Q: What does GGA-PBE give for ordered Hf₀.₇₅Zr₀.₂₅O₂ in P2₁, monoclinic?
A: The mh* (harmonic average over directions) is 3.043 m_0.

Task: estimate the DFT-LDA result for TaNbAsP in Imm2.
Answer: density of electronic states g(E) within roughly 0.2 eV on either side of the Fermi level 0.162 states/eV per atom